Simulation summary

compound & functional & remark & thermodynamic threshold (T = 0 K) [eV] \\
\hline
formation of the TiF2Cl⁺/F⁻ ion pair in electron collisions with free TiF3Cl molecules & B2GP-PLYP-D3(BJ)//ωB97X-D3(BJ) & not checked against measurements & 11.44 \\
Rh(CO)2 + Br⁻ channel of DEA to gaseous RhBr(CO)2 & CCSD(T)//ωB97X-D3(BJ) & not checked against measurements & -0.01 \\